DFT results

PET-OMAD-S (machine-learned potential) run on Ni4Si(110) surface [I4/m, #87], thickness t = 3.8 Å finished: γ_surf = 2.69 J m⁻²
PBEsol run on PbAl2ZrO6(11-20) surface [P-3m1, #164], thickness t = 6.9 Å finished: valence band maximum below the vacuum level = 4.56 eV